DFT results

ZnSiO$_3$ (space group R32), +2% biaxial strain in the (0001) plane by PBE (remark: doubtful) => hole mass (harmonic mean over directions) 2.314 m_e
Hf$_3$Si$_3$N$_8$ (space group R3) by rev-vdW-DF2 => hole mass (harmonic mean over directions) 1.820 m_e